β-Si<sub>3</sub>N<sub>4</sub>(0001) functionalized with NH<sub>2</sub> at 6.0/nm² and NH at 6.0/nm², band of the antisymmetric N-C stretch of CH3 bonded to N (one mode per cell) at the reacting site after the step N-H* + SiMe3(NMe2) → N-SiMe2(NMe2)* + CH4, 1.5 nm² surface cell by PBEsol (remark: not checked against measurements; the product may have lower forms; rough, from few k-points) -> infrared intensity per cell, sum of the two in-plane polarizations 43 km/mol
α-cristobalite SiO2(101) with 4.9 single silanols per nm², band of the bend of OH bonded to Hf and Si (one mode per cell) at the reacting site after the step O-HfCl3* + HCOOH → O-HfCl2(O2CH)* + HCl (earlier: HfCl4 binds at O-H and loses Cl as HCl), 1.6 nm² cell by PBEsol (remark: not checked against measurements; another conformer than in r2SCAN+rVV10; the product may have lower forms) -> integrated IR absorption intensity per cell, polarised along the surface normal 100 km/mol
H-passivated Si(100)-2×1 surface made up of H–Si–Si–H dimers, band of the antisymmetric C-H stretch of CH3 bonded to N (the higher in wavenumber of 2 such; one mode per cell) at the reacting site after the step Si-H* + Hf(NEtMe)4 → Si-Hf(NEtMe)3* + HNEtMe, 1.2 nm² surface cell by r²SCAN+rVV10 (remark: not checked against measurements; the product may have lower forms) -> integrated IR absorption intensity per cell, polarised along the surface normal 0.2 km/mol
amorphous InGaZnO<sub>4</sub> slab bearing 6.9 OH per square nanometer of surface, band of the symmetric C-H stretch of CH3 bonded to Al (one mode per cell) at the reacting site before the step O-AlMe(OiPr)* + H2O → O-Al(OH)(OiPr)* + CH4 (earlier: AlMe2(OiPr) monomer binds at O-H and loses Me as CH4), 1.2 nm² surface cell by rev-vdW-DF2 (remark: not checked against measurements; one small patch, and a learned potential made the glass) -> integrated IR absorption intensity per cell, polarised along the surface normal 8.4 km/mol
bare Rh(111), band of the bend of CH bonded to two C and Co (mixed with the C-C stretch of CH bonded to two C and Co; the 3rd highest in wavenumber of 6 such; 2 modes per cell) at the reacting site after the step CoCp(CO)2 → Co(C5H5)(CO)* + CO*, 1.0 nm² cell by r²SCAN+rVV10 (remark: not checked against measurements; the product may have lower forms) -> integrated IR absorption intensity per cell, polarised along the surface normal 0.8 km/mol
adsorbate-free Ru(0001), band of the antisymmetric C-H stretch of CH3 bonded to three Ru (2 modes per cell) at the reacting site before the step Me* → CH2* + H* (earlier: Me is adsorbed alone), 1.0 nm² surface cell by r²SCAN+rVV10 (remark: not checked against measurements) -> integrated IR absorption intensity per cell, polarised along the surface normal 0.0 km/mol